Calculated properties

HSE06-D3(BJ)//r2SCAN+rVV10 with a ωB97M-V cluster correction predicts that the etch step (*Si)SiCl3 + H2O(g) → *SiH + SiCl3(OH)(g) (H2O breaking the last Si-Si back bond; once the site has reacted with 2 Cl2) on Si(100)-(2×1):Cl with one Cl per dimer atom (1.18 nm² cell) (remark: not checked against measurements; includes the strain of a crowded layer) has an adsorption energy of the pre-reaction complex (negative if exothermic) of -0.10 eV.
r2SCAN+rVV10 gives the reaction O(surface) + 2 HF(g) → 2 F(surface) + H2O(g) on α-quartz SiO2(0001), F coverage 9.7 nm⁻², following replacement of 1.4 O nm⁻² with 2 F per replaced O (1.44 nm² cell) (remark: not checked against measurements) an average reaction energy from zero to this coverage of -0.81 eV and a mean ΔE_rxn from 0.7 nm⁻² up to this coverage of -0.84 eV.
harmonic transition-state theory on optB88-vdW//rev-vdW-DF2 predicts that the reaction ZrCp2Cl2* + AlCl3* → ZrCp2Cl* + AlCl4* on Al-terminated D023-ZrAl3(110) (remark: the same calculation in rev-vdW-DF2 missed its lab check on barriers; only an estimate, as no saddle converged; further bonds break past the saddle) has a log10 of the reverse rate constant in s⁻¹ at 300 °C, per site at unit coverages of 8.1.
r2SCAN gives an O atom (bonded to 4 In; 3.83 Å from the defect) at interstitial H (charge +1; as a hydroxyl; nearest metals In at 2.5 Å, In at 2.7 Å, In at 2.9 Å, In at 3.0 Å and In at 3.1 Å) in amorphous In-Ga oxide (In:Ga = 3:1) (remark: such values missed their lab check; a learned potential made the glass) a C_Q (e²qQ/h) of ¹⁷O of 1.36 MHz and an asymmetry parameter η of the electric field gradient tensor of 0.89.
LAK on r2SCAN geometries predicts that heavily doped InAs (F-43m) with 3.12% substitution of In by Mn ([Mn] = 5.6×10²⁰ cm⁻³) (periodic array of neutral dopants, at the undoped r2SCAN+rVV10 lattice, no spin-orbit coupling) (remark: the same calculation in HSE06 missed its lab check) has a Burstein–Moss shift ΔEBM (undoped host, rigid bands, same hole concentration) of 0.353 eV, a hole optical mass from rigid-band filling of the pure host to the same carrier concentration of 0.490 m_e and an unscreened intraband plasma energy ħω_p of the dopant-free host with the Fermi level rigidly shifted to the same hole density of 1.25 eV.
binary-encounter-Bethe (BEB) theory on Hartree-Fock orbitals with an ωB97M-V threshold gives gaseous SnMe(OH) (name: hydroxo(methyl)tin) (remark: this method missed its lab check) a total electron-impact ionization cross section at the peak of 8.91 Å².
RPBE//rev-vdW-DF2 gives the reaction Rh(hfac)(CO)2* → Rh(hfac)(CO)* + CO* on Rh(211) precovered with 11.2 B per nm² (1.78 nm² cell, hfac: hexafluoroacetylacetonate) (remark: it binds differently on the clean surface) a transition-state energy relative to that on the clean surface, both referenced to the gas phase of 0.44 eV.
r2SCAN predicts that interstitial H in amorphous In-Al-Zn-O with an In:Al:Zn atomic ratio of 3:1:2 (154-atom sample no. 2) (remark: a learned potential made the glass; not checked against measurements) has a site-averaged energy over all O sites above the lowest-energy form found, q = +1 of 0.96 eV and a root-mean-square deviation of the site energy from its mean over all O sites, q = +1 of 0.41 eV.
r2SCAN+rVV10 gives the reaction Ni* + TMEDA(g) → Ni(TMEDA)* (TMEDA = tetramethylethylenediamine) at the added Ni atom (originally bonded to 4 Cl) on NiCl2(10-14) with one added NiCl2 unit (1.44 nm² cell) (remark: not checked against measurements) a reaction energy of ligand uptake of -2.97 eV.
transition-state theory with Eckart tunneling on ωB97M-V//ωB97X-D3(BJ) gives the gas-phase oxygen transfer WCp2 + N2O → WOCp2 + N2 (remark: this method missed its lab check on rates; spin-contaminated; needs a change of spin, so may be far slower; strong spin-orbit coupling is left out; a far lower saddle may exist) a base-10 logarithm of the high-pressure-limit probability of reaction per collision on the singlet potential energy surface at 100 °C of -11.4, a base-10 logarithm of the high-pressure-limit probability of reaction per collision on the singlet potential energy surface at 200 °C of -9.9, a base-10 logarithm of the high-pressure-limit probability of reaction per collision on the singlet potential energy surface at 300 °C of -8.9 and a base-10 logarithm of the high-pressure-limit probability of reaction per collision on the singlet potential energy surface at 400 °C of -8.2.
harmonic transition-state theory on optB88-vdW//rev-vdW-DF2 gives the reaction AlH(CH3)2* → Al(CH3)2* + H* on Al-terminated γ-TiAl(110) precovered with 17.5 Al per nm² (1.37 nm² cell) (remark: the same calculation in rev-vdW-DF2 missed its lab check on clean surfaces' barriers; an adsorbed state may be short-lived) a base-10 logarithm of the forward reaction rate constant in s⁻¹ at 200 °C of 8.5, a base-10 logarithm of the forward reaction rate constant in s⁻¹ at 300 °C of 9.4, a base-10 logarithm of the forward reaction rate constant in s⁻¹ at 400 °C of 10.1 and a log10 of the reverse rate constant in s⁻¹ at 300 °C, per site at unit coverages of 11.4.
PBEsol on HSE06 geometries predicts that Zr on the Al site in wurtzite AlN (P63mc, #186) (charge -1, spin 1, about C3v symmetry, nucleus: Zr with 5 N at 2.14 to 2.66 Å, part of the defect and with the most spin) (remark: hardly checked against measurements for such a metal; much of the isotropic part may be the PAW potential's error; the isotropic part is numerically unsure by about 3 MHz; the orbital term is left out, and may be large; the isotropic part lacks core polarization) has a ⁹¹Zr isotropic hyperfine coupling constant of 56.1 MHz.
DD-r2SCAN gives a vacancy of P in zinc-blende GaP (F-43m) (net spin 0 μB at charge +1 and 1 μB at charge 0) (remark: one charge is never the lowest (negative U)) an E(+/0) - E_VBM of 1.29 eV and an E_CBM - E(+/0) of 1.06 eV.
DD-r2SCAN + one-dimensional multiphonon theory with HSE06 coupling gives Co on the Mg site in B1 MgO (net spin 1 μB at charge +2 and 0 μB at charge +1) (remark: the spin is unsure; a lower electronic state was found; other routes probably dominate; such values missed their lab check badly, and real capture can be far faster) a hole capture cross section by direct multiphonon emission at room temperature for the defect in charge state +1 of 3.6e-23 cm².
DD-r2SCAN + one-dimensional multiphonon theory with HSE06 coupling predicts that Si on C's site next to interstitial F in 4H-SiC (P63mc) (on the quasi-cubic site of C, net spin 1 μB at charge +2 and 0 μB at charge +1, in a metastable form at charge +2) (remark: one charge is never the lowest (negative U); such values missed their lab check badly, and real capture can be far faster) has a hole capture cross section by direct multiphonon emission at room temperature for the defect in charge state +1 of 5.1e-17 cm².
RPBE on r2SCAN geometries predicts that an added In atom in a-Ni50Ta50 (relaxed from the largest voids, mean over sites) (remark: not checked against measurements; a learned potential made the glass) has a solution energy with bulk indium as the reference state of 1.22 eV and an E_sol at the saddle point of the easiest hop, referenced to bulk In of 2.88 eV.
LAK on r2SCAN geometries gives an In atom (bonded to 5 O at 2.06 to 2.26 Å) in amorphous In-Ga-Zn oxide (In:Ga:Zn = 10:1:1) (defect-free, quenched sample 7) (remark: such values missed their lab check, which had only other elements; a learned potential made the glass; the sign means little, as η is near 1) a ¹¹⁵In C_Q of 204 MHz.
r2SCAN gives vacancy-compensated Sr-doped Pca2₁ HfO2, Sr on 6.25% of cation sites and vacancies on 3.12% of O sites ((001) film at 0% biaxial strain, one quasi-random Hf30Sr2O62 cell, uniform polarization reversal through the tetragonal structure) (remark: not checked against measurements; the tetragonal structure is distorted) a ferroelectric switching barrier of 71.9 meV per formula unit, an energy of the polarization-reversed state with respect to the starting state, for a fixed dopant arrangement of 64.9 meV per formula unit and a spontaneous polarization Ps (half the switched charge along c) of 39.4 μC/cm².
r2SCAN-D4/SMD//B3LYP-D4 predicts that the aqueous oxidation of the Si-Si bond of SiH2(NH2)-SiH3 (a cluster model of silicon-rich nitride) by H2O2 (3 further explicit waters, etchant at 1 mol/L, an alternative to the lowest path found, multistep oxidation) (remark: this method missed its lab check; rough, as a constrained structure stands in for a saddle) has a ΔG‡ at 25 °C (maximum rise in G from the reactants or any prior minimum) of 65.4 kJ/mol.
ωB97M-V//r2SCAN+rVV10 predicts that the ligand transfer F* + HBr → Br* + HF, which hands Br to a top Hf atom (originally bonded to 6 F) on amorphous HfF4 (1.39 nm² cell) (remark: r2SCAN+rVV10 missed its lab check on barriers; one site of one small amorphous model) has an activation energy Ea, referenced to the adsorbed state of 0.44 eV, a ΔETS (relative to the separated reactants) of -0.01 eV, a reverse activation barrier relative to the adsorbed products of 0.36 eV and an overall barrier including desorption (largest rise from any state to a later one) of 0.62 eV.
DLPNO-CCSD(T)/CBS//B3LYP-D4 plus ωB97M-V/SMD solvation predicts that H2O2(aq) + In(OH)2(NHInCl2(H2O))(H2O)(aq) → InCl2(OOH)(H2O)(aq) + In(OH)2(NH2)(H2O)(aq) (undissociated molecules at 1 mol/L in pure water, no explicit solvent) (remark: checked against only a few measurements) has a reaction free energy at 25 °C of 17.1 kJ/mol.
HSE06 predicts that Ti on the Ge site in ordered GeSe0.75S0.25 (P-1, #2) (an ordered alloy, on the 2i site with 1 S + 2 Se neighbours at a mean 2.53 Å) has a dNN(Ti–S) at q = +1 of 2.39 angstrom, a Δr(Ti) from the lattice site, q = +1 of 0.53 angstrom, a dNN(Ti–S) at q = 0 of 2.51 angstrom, a Δr(Ti) from the lattice site, q = 0 of 0.57 angstrom, a dNN(Ti–S) at q = -2 of 2.50 angstrom and a Δr(Ti) from the lattice site, q = -2 of 0.71 angstrom.
HSE06 on r2SCAN geometries predicts that an H atom (of a hydroxyl; nearest O at 1.031 and 1.48 Å; its O has Zn at 1.92 Å (which has 4 O), Zn at 2.02 Å (4 O), In at 2.34 Å (6 O)) at interstitial H (charge +1; as a hydroxyl; nearest metals Zn at 2.3 Å, Zn at 2.4 Å, Zn at 2.5 Å, In at 2.6 Å and Zn at 2.7 Å) in a-InZnO (In:Zn = 1:2) (remark: such values missed their lab check, which had only other elements; a learned potential made the glass; includes a lasting rearrangement of the glass) has a ²H NMR quadrupolar coupling parameter C_Q of 0.128 MHz and an asymmetry parameter η of the electric field gradient tensor of 0.03.
transition-state theory with Eckart tunneling on ωB97M-V//ωB97X-D3(BJ) predicts that the gas-phase reaction Si(CH3)2(N(CH3)2)2 + Si(NH2)(OSiH3)3 → Si(CH3)2(NH2)(N(CH3)2) + Si(OSiH3)3(N(CH3)2) (second reactant: a molecular model of an amino group on oxide; surface modeled: silicon oxynitride) (remark: not checked against measurements; part of the path wasn't followed, so the barrier may be higher) has a log10 of the reaction efficiency k/k_coll at 100 °C in the high-pressure limit of -24.1, a log10 of the reaction efficiency k/k_coll at 200 °C in the high-pressure limit of -21.2, a log10 of the reaction efficiency k/k_coll at 300 °C in the high-pressure limit of -19.3 and a log10 of the reaction efficiency k/k_coll at 400 °C in the high-pressure limit of -17.9.